First-principles data

Compound	System	measured	Method	Result
anti-CdI2-type Ti<sub>2</sub>O	at p = 2 GPa	-	PBEsol	resistivity times mean free path, ρλ (in the basal plane) 22.18 10⁻¹⁶ Ω m²; resistivity times mean free path, ρλ (along c) 10.52 10⁻¹⁶ Ω m²
B1 InN	starting from the halite prototype	InN (P63mc): formation enthalpy = -4.2 kcal/mol (298 K)	LDA	formation energy -0.2 eV/atom